Computed values

Calculations on GeSi3 [P3m1] with r2SCAN yield a calculated min. direct gap of 0.989 eV.